r2SCAN with HSE06 band edges run on Bi6HfO8(PO4)2 [C2, #5], substitutional Al impurity at the Hf site (Al_{Hf}), in the growth that favours it most finished: charge-state 0 formation energy (EF at the VB maximum) = 1.09 eV, charge-state -1 formation energy (EF at the VB maximum) = 1.83 eV
r2SCAN+rVV10 run on I-42d AgInS2(101) on I-42d ZnGeAs2(101), fit 2 (remark: this method missed its lab check) finished: valence band discontinuity ΔEv (positive if higher in the film) = -0.32 eV, conduction band discontinuity ΔEc (positive if higher in the film) = -0.12 eV
PBE0 run on rhombohedral LaAlO3 [R-3c], vacancy of Al next to a vacancy of O (remark: the host may rearrange around v_Al–v_O(+1); a level of v_Al–v_O may be missing) finished: transition level ε(+/-) measured from the VBM = 1.43 eV
r²SCAN run on Sc3IrGa3Si2 [P-62m, #189], 193Ir Mössbauer parameters finished: electric quadrupole splitting at the iridium nucleus = 0.90 mm/s, Ir-site Vzz = 5.81 ×10²¹ V/m², quadrupole asymmetry parameter for iridium = 0.00
r2SCAN with spin–orbit coupling run on V4Cr3Ni [Pmmm, #47] finished: orbital magnetic moment of nickel with spins along the a axis = 0.020 μB
r²SCAN run on YPtAl3 [P2_1/m, #11] finished: Pt-site Vzz = 12.4 ×10²¹ V/m², quadrupole asymmetry parameter for platinum = 0.37
r2SCAN+D3 run on MgCu2 Laves phase finished: effective isotropic shear modulus μ = 44.4 GPa, aggregate Young's modulus = 117 GPa, isotropic Poisson's ratio = 0.323, elastic constant C11 = 157 GPa, elastic constant C12 = 87.8 GPa, elastic constant C13 = 87.8 GPa; vs experiment: shear modulus = 36 GPa (Voigt average from measured stiffnesses), C11 = 125 GPa, C12 = 71.7 GPa
r2SCAN with spin–orbit coupling run on BaAl2Si2 [Cmcm, #63], n-type carriers (remark: The undoped crystal's own electrons and holes change the coefficient by 10 μV/K or more up to 10²¹ per cm³ at 300 K, up to 10²¹ at 600 K and up to 10²¹ at 900 K, and the second set's often at heavier doping and lower temperature too. Those values hang on the overlap, and on giving electrons and holes the same relaxation time. r2SCAN can close a real gap) finished: thermopower S with 1e+18 carriers/cm³ at 900 K = -4 μV/K, thermopower S with 1e+19 carriers/cm³ at 900 K = -4 μV/K
r2SCAN with spin–orbit coupling run on MnRhPt3 [Cmcm] finished: MCA constant = 1.76 MJ/m³, magnetocrystalline energy = 0.81 meV per magnetic atom
r2SCAN with HSE06 band edges run on epsilon-Ag2V4O11 [C2/m, #12], substitutional Mo impurity at the vanadium site (Mo_{V}), site 4i at 0.15 0 0.15, in equilibrium with the phases into which the crystal would decompose (remark: further charges may be stable) finished: formation energy (EF = Eg/2) = -0.65 eV
GW (G0W0 from r2SCAN) run on CuInW2O8 [C2/c, #15] finished: theoretical lowest direct bandgap = 1.22 eV, theoretical E_gap with SO coupling = 1.15 eV, theoretical SOC-corrected minimum direct gap = 1.20 eV
r²SCAN run on HfMoAl [Amm2, #38] finished: lowest volume plasmon energy Ep = 18.89 eV
r²SCAN run on SrAuZn2In [I4mm] finished: Au-site Vzz = 0.03 ×10²¹ V/m²
r2SCAN with HSE06 band edges run on SrTaF7 [P2_1/m, #11], substitutional W impurity at the Ta site (W_{Ta}), in the growth that favours it most (remark: Its formation energy is below zero at every Fermi level, so either the crystal takes up this defect in bulk, or a competing phase that would limit it isn't listed) finished: charge-state +1 formation energy (EF at the VB maximum) = -5.02 eV, charge-state 0 formation energy (EF at the VB maximum) = -0.16 eV, charge-state -1 formation energy (EF at the VB maximum) = 6.16 eV
r2SCAN with HSE06 band edges run on scheelite-type LuVO4, substitutional Si impurity at the vanadium site (Si_{V}), in the growth that favours it most (remark: further charges may be stable) finished: formation energy (EF = Eg/2) = 0.79 eV
r²SCAN run on CuCo5Te8 [F-43m, #216] finished: Curie point Tc = 190 K, magnetic transition temperature from mean-field theory (MFT) = 223 K, Curie-Weiss temperature θCW = 223 K, spin wave (SW) bandwidth WSW = 68 meV, spin-wave stiffness constant D = 713 meV Å², exchange stiffness A = 1.8 pJ/m
r²SCAN run on SrMg4Au [Pmma, #51] finished: unsigned quadrupole coupling constant (QCC) of Au = 65.1 MHz, highest Au NQR frequency = 37.1 MHz
r²SCAN run on glassy Bi–Al–Ti–Ge–O (23.3 at.% Bi, 5.7 at.% Al, 5 at.% Ti, 4.2 at.% Ge and 61.8 at.% O) (remark: a learned potential made the glass) finished: low-frequency dielectric constant = 27.583
r²SCAN run on CoIrSe6 [P-1, #2], 193Ir Mössbauer parameters finished: electric quadrupole splitting at the iridium nucleus = 1.42 mm/s, Ir-site Vzz = 8.50 ×10²¹ V/m², quadrupole asymmetry parameter for iridium = 0.72
r2SCAN+rVV10 run on bilayer Al2Si2O5(OH)4 finished: ideal work of separation = 0.283 J/m2, ks = 15.5 GPa/nm, interlayer gap measured between outermost atom centers = 1.859 angstrom
r2SCAN with spin–orbit coupling run on BaS3 [P2_12_12, #18] (remark: The undoped crystal's own electrons and holes change the coefficient by 10 μV/K or more up to 10¹⁸ per cm³ at 900 K, and the second set's often at heavier doping and lower temperature too. Those values hang on the gap, and on giving electrons and holes the same relaxation time. r2SCAN usually makes a gap too narrow. HSE06 gives these bands a gap of 1.98 eV) finished: equilibrium electron-hole pair density of the undoped crystal at 600 K = 7.8e+14 per cm³
r2SCAN+rVV10 with HSE06 band edges run on monolayer MoSe2 stacked on monolayer BiClTe finished: conduction band discontinuity ΔEc (positive if higher in the top layer) = 0.714 eV
r²SCAN run on AlTaO4 [Pnc2] finished: polaron mass for holes = 6.6 m_e
r2SCAN with spin–orbit coupling run on Ni2W(CN)8 [I4/mcm, #140] (remark: The undoped crystal's own electrons and holes change the coefficient by 10 μV/K or more up to 10¹⁸ per cm³ at 900 K, and the second set's often at heavier doping and lower temperature too. Those values hang on the gap, and on giving electrons and holes the same relaxation time. r2SCAN usually makes a gap too narrow) finished: intrinsic electrical conductivity divided by the relaxation time at 900 K = 0.0034 ×10¹⁸ per Ω m s
r²SCAN run on inverse spinel MgIn2O4 [Imma, #74] finished: polaron mass for holes = 7.5 m_e
r²SCAN run on CaIrAsO6 [P-31c, #163] finished: unsigned quadrupole coupling constant (QCC) of Ir = 446 MHz, highest Ir NQR frequency = 223 MHz
r2SCAN with spin–orbit coupling run on Zr2FePt3Si4 [P-4m2] finished: orbital magnetic moment of iron with spins along the a axis = 0.041 μB
r²SCAN run on LaCo4B [P6/mmm, #191] finished: per-atom electron population of the occupied La(5d) states = 2.5, DOS-weighted average of E − EF over occupied La 5d states = -2.97 eV, per-atom electron population of the occupied La(4f) states = 0.3, DOS-weighted average of E − EF over occupied La 4f states = -1.90 eV, per-atom electron population of the occupied Co(3d) states = 7.8, DOS-weighted average of E − EF over occupied Co 3d states = -2.30 eV
r²SCAN run on V6GeSi [Pm-3, #200] finished: lowest volume plasmon energy Ep = 20.01 eV
r2SCAN+U+rVV10 run on K2CaVCl6 [Fm-3m] finished: average spin moment per V atom including induced moments = 3 μB
r2SCAN with spin–orbit coupling run on Ir2VIn [P4/mmm, #123] finished: MCA constant = 0.11 MJ/m³, magnetocrystalline energy = 0.043 meV per magnetic atom
r2SCAN with spin–orbit coupling run on CdC6O4Cl2·3H2O [C2/c, #15] (remark: The undoped crystal's own electrons and holes change the coefficient by 10 μV/K or more up to 10¹⁸ per cm³ at 900 K, and the second set's often at heavier doping and lower temperature too. Those values hang on the gap, and on giving electrons and holes the same relaxation time. r2SCAN usually makes a gap too narrow. HSE06 gives these bands a gap of 2.11 eV; The holes are so heavy that they may hop rather than move in bands, which the calculation assumes) finished: equilibrium electron-hole pair density of the undoped crystal at 600 K = 1.9e+15 per cm³